Sb migration in bulk fcc Cu | r²SCAN (remark: this method missed its lab check) | energy of substitutional Sb above the most favourable Sb configuration there 0.00 eV | excess energy of the Sb_Cu–V_Cu defect complex over the most favorable Sb state there 0.73 eV